DFT results

Crystal  Symmetry  System  Method  Result  experimental value
(1 0 0)-oriented Ca3NPd surface  Pm-3m, cubic  -  DFT (r2SCAN)  surface energy per unit area 0.7 J/m²  -
GeTe2  I-42d  -  r²SCAN+rVV10  ΔH_f 0.0 eV per atom  -
K2Pb2O3  I213  neutral Pb vacancy, Pb-rich  DFT (r2SCAN)  E_f 3.6 eV  -
AlCa3Co16O32  C2, monoclinic  -  r²SCAN+U  modulus of elasticity in shear 64 GPa; Young's modulus E 162 GPa  -
chalcopyrite silver indium diselenide  -  -  hybrid DFT (HSE06)  theoretical E_g (direct) 0.93 eV  band gap 1.24 eV (chalcopyrite)
Ag2CuSbSe4  I-42m, tetragonal  -  a learned potential, on slabs that it relaxed and DFT didn't  mean surface energy γ of the equilibrium morphology (slabs relaxed by ML force field, not by DFT) 0.37 J/m²; area fraction of the dominant facet family in the Wulff shape (MLIP-relaxed slabs, no DFT relaxation) 66 %; equilibrium crystal shape (ECS) flatness (slabs relaxed by ML potential, not DFT) 1; elongation of the Wulff construction from slabs optimized with a machine learning interatomic potential but not with DFT 1.04; sphericity of the equilibrium crystal shape from slabs relaxed with a machine-learning potential rather than DFT 0.918  -
Er5P4Se  Immm, orthorhombic  -  DFT (r2SCAN)  elongation of the equilibrium crystal shape 1.02; particle flatness (Wulff model) 1.012; mean specific surface energy of the Wulff polyhedron 0.83 J/m²; E_f of a 5 nm nanoparticle -1.792 eV per atom; sphericity of the Wulff shape 0.82  -
CaO6V3  P42/nmc, tetragonal  -  r²SCAN+U  ΔH_f -2.7 eV per atom  -
GaLiMg2Te4  I-42m, tetragonal  -  DFT (r2SCAN)  electronic part of the relative permittivity at the r²SCAN level 5.68  -
IrO6Y2  P212121, orthorhombic  -  DFT (r2SCAN)  D_calc 6.57 g cm⁻³; energy relative to the most stable decomposition products 11 meV/atom; cohesive energy 6.10 eV per atom  -
BrIrPr  P-3m1, trigonal  -  r²SCAN+rVV10  exfoliation energy normalised by in-plane area 13.26 meV/Å^2  -
Ba3O9Sc4  R-3m, rhombohedral  I_i  r²SCAN, against HSE06's band edges  donor ionization energy ΔE_D from the conduction band edge 3.13 eV; acceptor level above the VBM 2.10 eV; depth of the deepest CTL from the closest band edge 2.10 eV  -
B53Y27Zn  P-6m2, hexagonal  -  DFT (r2SCAN)  V/N 12 Å³ per atom  -
Ca3Ga4O9  P-1  -  a search for surface states (r²SCAN)  theoretical total in-gap energy width of surface states 0.27 eV; theoretical extent of occupied surface states into the band gap 0.27 eV; theoretical extension of empty surface states into the gap from the conduction band edge 0.00 eV  -
Ag2Se  Pnma  (011) surface  DFT (r2SCAN)  surface energy per unit area 0.4 J/m²  -
ordered Hg0.75Zn0.25Se  I-42m, tetragonal  Ne_i  r²SCAN+rVV10  binding energy E_b of one inserted Ne atom -0.71 eV; V(host + one Ne atom) − V(host) 8.6 Å³; net cell magnetic moment change ΔM for one added Ne atom 0.00 μB  -